Calculated properties

crystal	space group	system	theory	remark	C_Q(¹⁷O) [MHz]	Voronoi atomic spin population ρ [electrons]
quartz (SiO2)	P3_221	C(O)-P(Si) associate, charge 0, spin 1/2, about C1 symmetry, nucleus: O with 1 P at 1.58 Å and 1 Si at 1.65 Å, 2.64 Å from the atom with the most spin	r2SCAN on HSE06 geometries	-	-6.75	0.031
m-HfO2	-	Cu(i) center, charge 0, spin 1/2, about C1 symmetry, nucleus: O with 4 Hf at 2.12 to 2.30 Å, 2.86 Å from the atom with the most spin	r2SCAN on HSE06 geometries	this charge is never the stable one	-0.46	0.064